Crystal & Case & Functional & Remark & ²H quadrupole coupling constant C_Q [MHz] & η$_{Q}$ \\
\hline
non-crystalline Ga$_{2}$O$_{3}$ & H atom (neighbours Ga at 1.60 Å (which has 4 O), Ga at 1.81 Å (3 O); nearest O at 2.38 and 2.58 Å; H at 2.22 Å) at an O vacancy holding two H (charge 0; as two H on metals; the missing O was bonded to 3 Ga; nearest metals Ga at 1.6 Å, Ga at 1.8 Å, Ga at 2.7 Å, Ga at 2.8 Å and Ga at 3.4 Å) & LAK on r2SCAN geometries & such values missed their lab check, which had only other elements; a learned potential made the glass & 0.092 & 0.13 \\